Ga2AlAs3 (P-4m2, No. 115), +4.5% biaxial strain in the (110) plane by GFN1-xTB (tight binding) -> energy relative to the unstrained structure 20.46 meV per atom, average in-plane stress (tensile positive) 2.962 GPa
In2GaBi3 (C222, No. 21), -0.8% biaxial strain in the (100) plane by DFT (PBEsol) -> D(E) averaged from about 0.4 eV below to about 0.4 eV above EF 0.373 states/eV per atom, average in-plane stress (tensile positive) -0.555 GPa
PbScO3 (Pm-3m, No. 221) by MACE-MPA-0 (machine-learned potential) -> Debye temperature (elastic) 345.2 K
In2Al2N3P (Pmm2, No. 25), -1.5% uniaxial strain along [100] by DFT-LDA -> first-shell N bond distance (max.) 2.168 Å, average strain perpendicular to the loading direction 0.509 %